Computed values

DFT-HSE06 predicts that a carbon atom occupying an oxygen lattice site (C_O) in monoclinic ZrO₂ (charge +1, spin 1/2, on the O site with 3 Zr at a mean 2.09 Å, about C1 symmetry, nucleus: Zr with 7 O at 2.04 to 2.31 Å, 3.22 Å from the atom with the most spin) (remark: this charge is never the stable one; the isotropic part is numerically unsure by about 3 MHz; the isotropic part lacks core polarization) has a principal ⁹¹Zr hyperfine value (smallest in size) of -10.2 MHz, a principal ⁹¹Zr hyperfine value (middle in size) of -10.3 MHz and a principal ⁹¹Zr hyperfine value (largest in size) of -15.2 MHz.